DFT results

## PdRh4Ru2 [R-3m]
r²SCAN results
interband ε2 (3 eV): 17
interband ε2 (5 eV): 4.0

## CoFeRhS4 [P4_122]
r²SCAN results
calculated whole band gap of the insulating spin: 0.20 eV